DFT results

crystal & space group & case & functional & remark & result \\
\hline
TaNS & No. 198 & - & r²SCAN+rVV10 & - & volume 14.2 Å3/atom \\
Cd$_{5}$Zn$_{7}$Se$_{8}$S$_{4}$ & No. 1 & - & r2SCAN meta-GGA & - & formation enthalpy -0.83 eV atom⁻¹ \\
Sr$_{2}$OSe & No. 59 & - & r2SCAN meta-GGA & - & formation enthalpy -2.63 eV atom⁻¹ \\
Li3ScHfO5 & Cm & - & r2SCAN meta-GGA & - & K$_{0}$ 111 GPa \\
Y2RhIrW2O12 & Pc & - & r2SCAN meta-GGA & - & K$_{0}$ 182 GPa \\
Pd5PbAs & P4/mmm & - & r2SCAN meta-GGA & - & D$_{calc}$ 11.52 g/cc; decomposition energy (negative if stable) -25 meV atom⁻¹; cohesive energy per atom 4.11 eV atom⁻¹; DOS at the Fermi level 0.43 per eV per atom \\
Sc$_{6}$Ni$_{3}$Zn$_{2}$ & No. 139 & - & r2SCAN meta-GGA & the magnetic order is undecided & net magnetization 0.08 μB per atom \\
BiCuMg2W4O16 & P2/c & - & HSE06 hybrid DFT & - & computed energy gap 2.49 eV \\
lanthanum tantalate (LaTaO$_{4}$) & No. 15 & - & HSE06 hybrid DFT & - & net magnetization 0.00 μB per atom \\
Al$_{2}$Ge$_{2}$O$_{7}$ & No. 14 & - & r2SCAN meta-GGA & - & net magnetization 0.00 μB per atom \\
ZrNi4As2 & P42/mnm & - & DFT-LDA & - & D$_{calc}$ 8.96 g/cc; decomposition energy (negative if stable) -16 meV atom⁻¹; DOS at the Fermi level 0.90 per eV per atom \\
RaLaYSnOS & No. 129 & - & r²SCAN+rVV10 & - & volume 27.7 Å3/atom \\
Ti$_{2}$WC$_{3}$ & No. 194 & no spin & r2SCAN meta-GGA & - & formation enthalpy -0.58 eV atom⁻¹ \\
Sr$_{3}$GeO$_{5}$ & No. 205 & - & DFT (PBEsol) & - & formation enthalpy -2.61 eV atom⁻¹ \\
Ca$_{3}$LaH$_{9}$ & No. 156 & - & r2SCAN meta-GGA & - & electronic contribution to the dielectric constant from r2SCAN 4.28 \\
Sr10Ce2Cu3O6N6 & C2/m & - & r2SCAN meta-GGA & the magnetic order is undecided & net magnetization 0.04 μB per atom \\
rhenium(VII) oxide (Re$_{2}$O$_{7}$) & No. 36 & - & r2SCAN meta-GGA & - & computed energy gap 2.36 eV \\
zinc pyroarsenate (Zn$_{2}$As$_{2}$O$_{7}$) & No. 14 & - & r2SCAN meta-GGA & - & formation enthalpy -1.48 eV atom⁻¹ \\
Sc$_{6}$Cu$_{2}$O & No. 14 & - & r²SCAN+rVV10 & - & D$_{calc}$ 4.23 g/cc; decomposition energy (negative if stable) 21 meV atom⁻¹; cohesive energy per atom 4.92 eV atom⁻¹; DOS at the Fermi level 0.13 per eV per atom \\
NaGdPd14S16 & C2 & (12-1) surface & r2SCAN meta-GGA & - & surface energy σ 0.86 J/m2 \\
Li$_{2}$Zn$_{11}$Ni$_{9}$Mn$_{2}$O$_{24}$ & No. 164 & - & r²SCAN+U & - & volume 9.5 Å3/atom \\
Zr3NiPt2In2Sb & Imm2 & neutral In vacancy, In-rich & r2SCAN meta-GGA & - & ΔE$_{f}$ 3.01 eV \\
Ti$_{5}$ZnSb$_{3}$ & No. 193 & - & r²SCAN+rVV10 & - & formation enthalpy -0.60 eV atom⁻¹ \\
CaSc$_{4}$O$_{6}$ & No. 63 & - & r2SCAN meta-GGA & - & D$_{calc}$ 4.11 g/cc; decomposition energy (negative if stable) 50 meV atom⁻¹; cohesive energy per atom 6.67 eV atom⁻¹; DOS at the Fermi level 0.32 per eV per atom \\